First-principles data

CsInBr<sub>3</sub> (space group P-1)
functional: DFT-r2SCAN
average electron effective mass: 1.08 mₑ

Cs<sub>3</sub>Ag<sub>3</sub>AsP (space group R3m)
functional: DFT-PBEsol
remark: doubtful
average electron effective mass: 0.43 mₑ

IrBr3 (space group C2/m)
functional: rVV10
average electron effective mass: 0.90 mₑ

ordered Zn<sub>0.75</sub>Cd<sub>0.25</sub>S<sub>0.25</sub>Se<sub>0.5</sub>Te<sub>0.25</sub> (space group Ima2)
functional: vdW-DF3-opt1
average electron effective mass: 0.07 mₑ

CdSnGe2O6 (space group C2/c)
functional: HISS
average electron effective mass: 0.88 mₑ

ordered Ba<sub>2</sub>CaSn<sub>0.5</sub>Ge<sub>0.5</sub>Te<sub>4</sub> (space group C2/m)
functional: DFT-r2SCAN
average electron effective mass: 0.42 mₑ

Sb<sub>4</sub>SiSe<sub>4</sub>S<sub>4</sub> (space group Imm2)
functional: DFT-PBEsol
remark: doubtful
average electron effective mass: 0.25 mₑ

ZrHf2Se6 (space group P-31m)
functional: r²SCAN+D3(BJ)
average electron effective mass: 0.50 mₑ

Cs4RhO4 (space group C2/m)
functional: r²SCAN+D3(BJ)-ATM
remark: doubtful
average electron effective mass: 3.01 mₑ

La<sub>3</sub>BiIn<sub>4</sub>O<sub>12</sub> (space group Pm)
functional: DFT-PBEsol
average electron effective mass: 1.17 mₑ

Ba<sub>2</sub>ThCu<sub>2</sub>Se<sub>5</sub> (space group C2/m)
functional: DFT-PBEsol
average electron effective mass: 0.44 mₑ

RbCdBiBr<sub>2</sub>Cl<sub>4</sub> (space group C2)
functional: DFT-r2SCAN
remark: doubtful
average electron effective mass: 1.13 mₑ

GaBN2 (space group Amm2)
functional: r²SCAN+rVV10
average electron effective mass: 0.55 mₑ

Li<sub>2</sub>TeI<sub>6</sub> (space group R-3), isolated sheet, thickness 1 layer
functional: r²SCAN+D3(BJ)
remark: doubtful
average electron effective mass: 2.34 mₑ

Ga<sub>6</sub>Te<sub>4</sub>SeS (space group Cm), isolated sheet, 2-layer slab
functional: HSE12
average electron effective mass: 0.30 mₑ

BaSrSbCl (space group R3m)
functional: DFT-HSE06
remark: doubtful
average electron effective mass: 0.45 mₑ